Calculated properties

compound & symmetry & method & result \\
\hline
rhombohedral SrCsF3 & R-3c & r²SCAN & VB1–VB2 splitting 0.00 eV \\
V4Cr3Al & P4/mmm & r²SCAN & imaginary dielectric function ε2 (interband only) at 0.5 eV 60; imaginary dielectric function ε2 (interband only) at 0.75 eV 46; imaginary dielectric function ε2 (interband only) at 1 eV 35; imaginary dielectric function ε2 (interband only) at 1.25 eV 25; imaginary dielectric function ε2 (interband only) at 1.5 eV 22; imaginary dielectric function ε2 (interband only) at 2 eV 27 \\
monoclinic C22H8I2O2 & P21/c & r²SCAN+rVV10 & ΔEf -0.02 eV/atom \\
tetragonal Pd2CaGeSi & P4/nmm & r²SCAN & abs. cross section per particle volume (small sphere in water, 400–700 nm) 38 μm²/μm³; abs. cross section per particle volume (small sphere in water, 700–1350 nm) 3.3 μm²/μm³ \\
monoclinic MnSb2O6Se & C2/c & r²SCAN+U & mean Bader basin volume V_Bader of Mn 11.1 Å^3; mean Bader basin volume V_Bader of Sb 20.1 Å^3; mean Bader basin volume V_Bader of O 14.1 Å^3; mean Bader basin volume V_Bader of Se 15.1 Å^3 \\
orthorhombic InPtLa2 & Cmcm & r²SCAN & number of 5d electrons per lanthanum atom in filled states 2.1; mean energy of the filled lanthanum 5d states measured from the Fermi level -2.20 eV; number of 4f electrons per lanthanum atom in filled states 0.2; mean energy of the filled lanthanum 4f states measured from the Fermi level -2.09 eV; number of 5d electrons per platinum atom in filled states 8.9; mean energy of the filled platinum 5d states measured from the Fermi level -3.65 eV \\
hexagonal Fe3VSc2 & P63/mmc & r²SCAN & optical reflectivity R at 450 nm 50 %; optical reflectivity R at 550 nm 53 %; optical reflectivity R at 633 nm 54 %; optical reflectivity R at 650 nm 55 % \\
orthorhombic Pt2Mg4CaSr & Amm2 & r²SCAN & average QTAIM charge of Sr 1.27 e; average QTAIM charge of Ca 1.35 e; average QTAIM charge of Mg 1.08 e; average QTAIM charge of Pt -3.47 e \\
triclinic C18H18ClFeN & P-1 & r²SCAN+rVV10 & electric field gradient Vzz at Cl 34.1 ×10²¹ V/m²; electric field gradient asymmetry η at the chlorine nucleus 0.11; abs(CQ) for Cl 67.4 MHz; frequency of the uppermost Cl NQR line 33.8 MHz \\
monoclinic At2Br & C2 & r²SCAN+rVV10 & ΔEf -0.08 eV/atom \\
hexagonal SnPd2La & P63/mmc & r²SCAN & imaginary dielectric function ε2 (interband only) at 0.5 eV 44; imaginary dielectric function ε2 (interband only) at 0.75 eV 21; imaginary dielectric function ε2 (interband only) at 1 eV 13; imaginary dielectric function ε2 (interband only) at 1.25 eV 9.2; imaginary dielectric function ε2 (interband only) at 1.5 eV 7.2; imaginary dielectric function ε2 (interband only) at 2 eV 7.7 \\
orthorhombic GaZn2Cu3 & Cmmm & r²SCAN & copper 3d density of states at the Fermi energy per eV per copper atom 0.057; zinc 3d density of states at the Fermi energy per eV per zinc atom 0.005; gallium 4s density of states at the Fermi energy per eV per gallium atom 0.062; gallium 4p density of states at the Fermi energy per eV per gallium atom 0.26 \\
trigonal In2Hf6N & P-3m1 & r²SCAN & net spin magnetisation including spin-orbit coupling 1.20 μB per formula unit \\
monoclinic Au2PdSr6N & P21/c & r²SCAN & number of 4d electrons per palladium atom in filled states 9.8; mean energy of the filled palladium 4d states measured from the Fermi level -2.73 eV; number of 5d electrons per gold atom in filled states 9.9; mean energy of the filled gold 5d states measured from the Fermi level -4.60 eV; number of 2p electrons per nitrogen atom in filled states 4.9; mean energy of the filled nitrogen 2p states measured from the Fermi level -1.90 eV \\
orthorhombic AgCe2S4 & Fdd2 & r²SCAN & number of 4d electrons per silver atom in filled states 9.7; mean energy of the filled silver 4d states measured from the Fermi level -4.24 eV; number of 5d electrons per cerium atom in filled states 1.9; number of 4f electrons per cerium atom in filled states 1.1; mean energy of the filled cerium 4f states measured from the Fermi level -0.82 eV; number of 3p electrons per sulfur atom in filled states 4.6 \\
NaCdPO4 & Pnma & r²SCAN & average QTAIM charge of Na 0.89 e; average QTAIM charge of Cd 1.43 e; average QTAIM charge of P 3.85 e; average QTAIM charge of O -1.54 e \\